{"formula": "Sc2MnAl3", "sg": "R-3m", "xc": "DFT (r2SCAN)", "remark": "the magnetic order is undecided", "magnetization M [μB/atom]": 0.00}
{"formula": "Ba4Fe6O12Se", "sg": "I-43m", "xc": "r2SCAN+U+rVV10", "shear modulus of elasticity [GPa]": 20, "Young's modulus E [GPa]": 55}